Calculations on NpRh3Zn2 in P-3m1 with r²SCAN yield an avg. Bader vol. (Np) of 17.2 Å³, an avg. Bader vol. (Rh) of 17.3 Å³ and an avg. Bader vol. (Zn) of 11.8 Å³.

With r²SCAN, we obtain for La₅O₄F₇ in C2 an avg. Bader vol. (La) of 18.1 Å³, an avg. Bader vol. (O) of 14.8 Å³ and an avg. Bader vol. (F) of 13.8 Å³.

Calculations on LiInZrBr₆ in P3̄1c with r²SCAN+rVV10 yield an avg. Bader vol. (Li) of 3.8 Å³, an avg. Bader vol. (In) of 30.0 Å³, an avg. Bader vol. (Zr) of 12.8 Å³ and an avg. Bader vol. (Br) of 38.8 Å³.

Calculations on MgSc₂F₈ in C2/m with r²SCAN yield an avg. Bader vol. (Mg) of 4.5 Å³, an avg. Bader vol. (Sc) of 8.1 Å³ and an avg. Bader vol. (F) of 13.6 Å³.